{"formula": "Ti-doped polar orthorhombic Hf0.5Zr0.5O2 (Pca2₁) with Ti on 12.5% of cation sites", "case": "(111) film with εxx = εyy = 0% in the film plane, one quasirandom Hf14Zr14Ti4O64 supercell, monodomain, index 1 for the long axis, index 3 for the polarization direction relative to fluorite", "xc": "r²SCAN+rVV10", "remark": "not checked against measurements", "piezoelectric constant e33 [C/m²]": -2.26, "piezoelectric constant e31 [C/m²]": -3.51, "piezoelectric constant e32 [C/m²]": -2.58, "piezoelectric constant e15 [C/m²]": -0.54, "piezoelectric constant e24 [C/m²]": 0.68}
{"formula": "O-doped wurtzite AlN with O on 6.25% of anion sites and charge-compensating vacancies on 2.08% of cation sites", "case": "(0001) film at -1% biaxial strain, Al47N45O3 cell, single domain", "xc": "PBEsol", "remark": "not checked against measurements", "piezoelectric constant e33 [C/m²]": 1.37, "piezoelectric constant e31 [C/m²]": -0.73, "piezoelectric constant e15 [C/m²]": -0.41, "piezoelectric modulus e31,f of a laterally clamped film [C/m²]": -1.13}
{"formula": "Ca and Ge co-doped wurtzite GaN (25% and 25% of cation sites, respectively)", "case": "σ = 0, monodomain, single SQS configuration, Ga24Ca12Ge12N48", "xc": "PBEsol", "remark": "not checked against measurements", "piezoelectric constant e33 [C/m²]": 1.08, "piezoelectric constant e31 [C/m²]": -0.43, "piezoelectric constant e15 [C/m²]": -0.24, "piezoelectric modulus e31,f of a laterally clamped film [C/m²]": -0.90}
{"formula": "Lu-doped wurtzite GaN with Lu on 33.3% of cation sites", "case": "σ = 0, monodomain, single SQS configuration, Ga32Lu16N48", "xc": "r²SCAN+rVV10", "remark": "not checked against measurements", "piezoelectric constant e33 [C/m²]": 1.76, "piezoelectric constant e31 [C/m²]": -0.58, "piezoelectric constant e15 [C/m²]": -0.29, "piezoelectric modulus e31,f of a laterally clamped film [C/m²]": -1.54}
{"formula": "Ti-doped polar orthorhombic HfO2 (Pca2₁) with Ti on 12.5% of cation sites", "case": "(001) film with εxx = εyy = -2% in the film plane, one quasirandom Hf28Ti4O64 supercell, monodomain, index 1 for the long axis, index 3 for the polarization direction relative to fluorite", "xc": "r2SCAN", "remark": "not checked against measurements", "piezoelectric constant e33 [C/m²]": -0.69, "piezoelectric constant e31 [C/m²]": -1.74, "piezoelectric constant e32 [C/m²]": -1.81, "piezoelectric constant e15 [C/m²]": -0.24, "piezoelectric constant e24 [C/m²]": 0.88}
{"formula": "Ca and Ta co-doped wurtzite AlN (4.17% and 2.08% of cation sites, respectively)", "case": "σ = 0, monodomain, single SQS configuration, Al45Ca2TaN48", "xc": "HSE06", "remark": "not checked against measurements", "piezoelectric constant e33 [C/m²]": 1.62, "piezoelectric constant e31 [C/m²]": -0.60, "piezoelectric constant e15 [C/m²]": -0.33, "piezoelectric modulus e31,f of a laterally clamped film [C/m²]": -1.16}
{"formula": "polar orthorhombic (Pca21) Hf0.5Zr0.5O2 with Y on 18.8% of the cation sites and compensating vacancies on 4.69% of the O sites", "case": "0 GPa, Hf13Zr13Y6O61 quasirandom supercell, single configuration, single domain, 1-axis on the long axis, 3-axis on the polarization vector as defined from cubic fluorite", "xc": "PBEsol", "remark": "not checked against measurements; the polar phase is strongly distorted; a more distorted form of the stress-free polar phase is lower; functionals disagree widely", "piezoelectric constant e33 [C/m²]": -0.60}
{"formula": "Mg and Ti co-doped wurtzite AlN (8.33% and 8.33% of cation sites, respectively)", "case": "(0001) film, biaxial strain ε = +1%, one Al40Mg4Ti4N48 quasirandom cell, no domain walls", "xc": "r²SCAN+rVV10", "remark": "not checked against measurements", "piezoelectric constant e33 [C/m²]": 2.08, "piezoelectric constant e31 [C/m²]": -0.55, "piezoelectric constant e15 [C/m²]": -0.20, "piezoelectric modulus e31,f of a laterally clamped film [C/m²]": -1.39}
{"formula": "Yb-doped wurtzite AlN with Yb on 4.17% of cation sites", "case": "σ = 0, monodomain, single SQS configuration, Al46Yb2N48", "xc": "r²SCAN+rVV10", "remark": "not checked against measurements", "piezoelectric constant e33 [C/m²]": 1.59, "piezoelectric constant e31 [C/m²]": -0.62, "piezoelectric constant e15 [C/m²]": -0.33, "piezoelectric modulus e31,f of a laterally clamped film [C/m²]": -1.12}
{"formula": "Pca2₁ Hf0.5Zr0.5O2", "case": "(001) film with εxx = εyy = -2% in the film plane, one quasirandom Hf16Zr16O64 supercell, monodomain, index 1 for the long axis, index 3 for the polarization direction relative to fluorite", "xc": "PBEsol", "remark": "not checked against measurements", "piezoelectric constant e33 [C/m²]": -0.82, "piezoelectric constant e31 [C/m²]": -0.85, "piezoelectric constant e32 [C/m²]": -1.63, "piezoelectric constant e15 [C/m²]": -0.04, "piezoelectric constant e24 [C/m²]": 0.86}
{"formula": "wurtzite ZnO with Be on 8.33% of the cation sites", "case": "stress-free, one quasi-random Zn44Be4O48 cell, single domain", "xc": "r²SCAN+rVV10", "remark": "not checked against measurements", "piezoelectric constant e33 [C/m²]": 1.29, "piezoelectric constant e31 [C/m²]": -0.65, "piezoelectric constant e15 [C/m²]": -0.51, "piezoelectric modulus e31,f of a laterally clamped film [C/m²]": -1.30}
{"formula": "Sc-doped wurtzite GaN with Sc on 41.7% of cation sites", "case": "(0001) film, biaxial strain ε = +3%, one Ga28Sc20N48 quasirandom cell, no domain walls", "xc": "r²SCAN+rVV10", "remark": "not checked against measurements", "piezoelectric constant e33 [C/m²]": 3.36, "piezoelectric constant e31 [C/m²]": -0.50, "piezoelectric constant e15 [C/m²]": -0.09, "piezoelectric modulus e31,f of a laterally clamped film [C/m²]": -3.39}
{"formula": "In-doped wurtzite GaN with In on 8.33% of cation sites", "case": "(0001) film, biaxial strain ε = -1%, one Ga44In4N48 quasirandom cell, no domain walls", "xc": "PBEsol", "remark": "not checked against measurements", "piezoelectric constant e33 [C/m²]": 0.68, "piezoelectric constant e31 [C/m²]": -0.55, "piezoelectric constant e15 [C/m²]": -0.36, "piezoelectric modulus e31,f of a laterally clamped film [C/m²]": -0.72}
{"formula": "Be and Sn co-doped wurtzite AlN (4.17% and 4.17% of cation sites, respectively)", "case": "σ = 0, monodomain, single SQS configuration, Al44Be2Sn2N48", "xc": "r2SCAN", "remark": "not checked against measurements", "piezoelectric constant e33 [C/m²]": 1.45, "piezoelectric constant e31 [C/m²]": -0.56, "piezoelectric constant e15 [C/m²]": -0.29, "piezoelectric modulus e31,f of a laterally clamped film [C/m²]": -0.96}
{"formula": "Ga and Gd co-doped wurtzite AlN (8.33% and 8.33% of cation sites, respectively)", "case": "σ = 0, monodomain, single SQS configuration, Al40Ga4Gd4N48", "xc": "HSE06", "remark": "not checked against measurements", "piezoelectric constant e33 [C/m²]": 1.50, "piezoelectric constant e31 [C/m²]": -0.57, "piezoelectric constant e15 [C/m²]": -0.37, "piezoelectric modulus e31,f of a laterally clamped film [C/m²]": -1.08}
{"formula": "In-doped wurtzite AlN with In on 33.3% of cation sites", "case": "(0001) film, biaxial strain ε = +1%, one Al32In16N48 quasirandom cell, no domain walls", "xc": "r2SCAN", "remark": "not checked against measurements", "piezoelectric constant e33 [C/m²]": 1.43, "piezoelectric constant e31 [C/m²]": -0.51, "piezoelectric constant e15 [C/m²]": -0.31, "piezoelectric modulus e31,f of a laterally clamped film [C/m²]": -0.97}
{"formula": "polar orthorhombic (Pca2_1) HfO2, Al on 6.25% of cation sites, Sc on 6.25% of cation sites, compensating O vacancies on 3.12% of O sites", "case": "0 GPa, Hf28Al2Sc2O62 quasirandom supercell, single configuration, single domain, 1-axis on the long axis, 3-axis on the polarization vector as defined from cubic fluorite", "xc": "LDA", "remark": "not checked against measurements; the polar phase is strongly distorted; functionals disagree widely", "piezoelectric constant e33 [C/m²]": -0.20}
{"formula": "Er-doped wurtzite AlN with Er on 50% of cation sites", "case": "σ = 0, monodomain, single SQS configuration, Al24Er24N48", "xc": "HSE06", "remark": "not checked against measurements", "piezoelectric constant e33 [C/m²]": 2.61, "piezoelectric constant e31 [C/m²]": -0.73, "piezoelectric constant e15 [C/m²]": -0.22, "piezoelectric modulus e31,f of a laterally clamped film [C/m²]": -2.52}
{"formula": "Ge-doped polar orthorhombic ZrO2 (Pca2₁) with Ge on 6.25% of cation sites", "case": "(001) film with εxx = εyy = -1% in the film plane, one quasirandom Zr30Ge2O64 supercell, monodomain, index 1 for the long axis, index 3 for the polarization direction relative to fluorite", "xc": "r²SCAN+rVV10", "remark": "not checked against measurements", "piezoelectric constant e33 [C/m²]": -1.62, "piezoelectric constant e31 [C/m²]": -1.86, "piezoelectric constant e32 [C/m²]": -2.23, "piezoelectric constant e15 [C/m²]": -0.25, "piezoelectric constant e24 [C/m²]": 0.94}
{"formula": "wurtzite Al0.67Sc0.33N with In on 4.17% of the cation sites", "case": "stress-free, one quasi-random Al30Sc16In2N48 cell, single domain", "xc": "HSE06", "remark": "not checked against measurements", "piezoelectric constant e33 [C/m²]": 2.47, "piezoelectric constant e31 [C/m²]": -0.72, "piezoelectric constant e15 [C/m²]": -0.24, "piezoelectric modulus e31,f of a laterally clamped film [C/m²]": -2.30}
{"formula": "polar orthorhombic (Pca21) HfO2 with Lu on 18.8% of the cation sites and compensating vacancies on 4.69% of the O sites", "case": "0 GPa, Hf26Lu6O61 quasirandom supercell, single configuration, single domain, 1-axis on the long axis, 3-axis on the polarization vector as defined from cubic fluorite", "xc": "r2SCAN", "remark": "not checked against measurements; the polar phase is strongly distorted; a more distorted form of the stress-free polar phase is lower", "piezoelectric constant e33 [C/m²]": 0.15, "piezoelectric constant e31 [C/m²]": 0.58, "piezoelectric constant e32 [C/m²]": -0.18, "piezoelectric constant e15 [C/m²]": 0.29, "piezoelectric constant e24 [C/m²]": 0.79}
{"formula": "polar orthorhombic (Pca21) HfO2 with Te on 6.25% of the cation sites", "case": "stress-free, one quasi-random Hf30Te2O64 cell, single domain, axis 1 the long one and 3 along the polarization as counted from fluorite", "xc": "PBEsol", "remark": "not checked against measurements", "piezoelectric constant e33 [C/m²]": -1.06, "piezoelectric constant e31 [C/m²]": -1.61, "piezoelectric constant e32 [C/m²]": -1.28, "piezoelectric constant e15 [C/m²]": -0.27, "piezoelectric constant e24 [C/m²]": 0.61}
{"formula": "polar orthorhombic (Pca21) Hf0.5Zr0.5O2 with Ga on 6.25% of the cation sites and compensating vacancies on 1.56% of the O sites", "case": "(111) film with εxx = εyy = +2% in the film plane, one quasirandom Hf15Zr15Ga2O63 supercell, monodomain, index 1 for the long axis, index 3 for the polarization direction relative to fluorite", "xc": "r²SCAN+rVV10", "remark": "not checked against measurements; functionals disagree widely", "piezoelectric constant e33 [C/m²]": -1.42}
{"formula": "polar o-HfO2 co-doped on the cation sublattice with Al (3.12%) and V (3.12%)", "case": "0 GPa, Hf30AlVO64 quasirandom supercell, single configuration, single domain, 1-axis on the long axis, 3-axis on the polarization vector as defined from cubic fluorite", "xc": "LDA", "remark": "not checked against measurements", "piezoelectric constant e33 [C/m²]": -1.69, "piezoelectric constant e31 [C/m²]": -2.20, "piezoelectric constant e32 [C/m²]": -1.74, "piezoelectric constant e15 [C/m²]": -0.30, "piezoelectric constant e24 [C/m²]": 0.79}
{"formula": "polar orthorhombic (Pca21) ZrO2 with Lu on 6.25% of the cation sites and compensating vacancies on 1.56% of the O sites", "case": "(001) film with εxx = εyy = +2% in the film plane, one quasirandom Zr30Lu2O63 supercell, monodomain, index 1 for the long axis, index 3 for the polarization direction relative to fluorite", "xc": "r2SCAN", "remark": "not checked against measurements", "piezoelectric constant e33 [C/m²]": -1.90, "piezoelectric constant e31 [C/m²]": -3.02, "piezoelectric constant e32 [C/m²]": -2.04, "piezoelectric constant e15 [C/m²]": -0.55, "piezoelectric constant e24 [C/m²]": 0.51}
{"formula": "Mg and Hf co-doped wurtzite Al0.75Sc0.25N (4.17% and 4.17% of cation sites, respectively)", "case": "σ = 0, monodomain, single SQS configuration, Al32Sc12Hf2Mg2N48", "xc": "LDA", "remark": "not checked against measurements", "piezoelectric constant e33 [C/m²]": 2.69, "piezoelectric constant e31 [C/m²]": -0.79, "piezoelectric constant e15 [C/m²]": -0.29, "piezoelectric modulus e31,f of a laterally clamped film [C/m²]": -2.61}
{"formula": "B and Y co-doped wurtzite AlN (8.33% and 8.33% of cation sites, respectively)", "case": "σ = 0, monodomain, single SQS configuration, Al40B4Y4N48", "xc": "r²SCAN+rVV10", "remark": "not checked against measurements", "piezoelectric constant e33 [C/m²]": 1.72, "piezoelectric constant e31 [C/m²]": -0.47, "piezoelectric constant e15 [C/m²]": -0.33, "piezoelectric modulus e31,f of a laterally clamped film [C/m²]": -1.10}
{"formula": "Zn and Sn co-doped wurtzite GaN (4.17% and 4.17% of cation sites, respectively)", "case": "σ = 0, monodomain, single SQS configuration, Ga44Zn2Sn2N48", "xc": "HSE06", "remark": "not checked against measurements", "piezoelectric constant e33 [C/m²]": 0.81, "piezoelectric constant e31 [C/m²]": -0.43, "piezoelectric constant e15 [C/m²]": -0.30, "piezoelectric modulus e31,f of a laterally clamped film [C/m²]": -0.63}
{"formula": "wurtzite GaN with Mg on 8.33% of the cation sites and Ti on 8.33% of the cation sites", "case": "stress-free, one quasi-random Ga40Mg4Ti4N48 cell, single domain", "xc": "HSE06", "remark": "not checked against measurements", "piezoelectric constant e33 [C/m²]": 0.94, "piezoelectric constant e31 [C/m²]": -0.40, "piezoelectric constant e15 [C/m²]": -0.24, "piezoelectric modulus e31,f of a laterally clamped film [C/m²]": -0.68}
{"formula": "polar o-HfO2 co-doped on the cation sublattice with Al (3.12%) and Nb (3.12%)", "case": "0 GPa, Hf30AlNbO64 quasirandom supercell, single configuration, single domain, 1-axis on the long axis, 3-axis on the polarization vector as defined from cubic fluorite", "xc": "LDA", "remark": "not checked against measurements", "piezoelectric constant e33 [C/m²]": -1.54, "piezoelectric constant e31 [C/m²]": -1.57, "piezoelectric constant e32 [C/m²]": -1.47, "piezoelectric constant e15 [C/m²]": -0.24, "piezoelectric constant e24 [C/m²]": 0.73}
{"formula": "Gd-doped wurtzite Ga0.75Sc0.25N with Gd on 12.5% of cation sites", "case": "σ = 0, monodomain, single SQS configuration, Ga30Sc12Gd6N48", "xc": "HSE06", "remark": "not checked against measurements", "piezoelectric constant e33 [C/m²]": 2.01, "piezoelectric constant e31 [C/m²]": -0.58, "piezoelectric constant e15 [C/m²]": -0.24, "piezoelectric modulus e31,f of a laterally clamped film [C/m²]": -1.73}
{"formula": "wurtzite AlN with In on 12.5% of the cation sites and Y on 12.5% of the cation sites", "case": "stress-free, one quasi-random Al36In6Y6N48 cell, single domain", "xc": "r²SCAN+rVV10", "remark": "not checked against measurements", "piezoelectric constant e33 [C/m²]": 1.70, "piezoelectric constant e31 [C/m²]": -0.70, "piezoelectric constant e15 [C/m²]": -0.40, "piezoelectric modulus e31,f of a laterally clamped film [C/m²]": -1.38}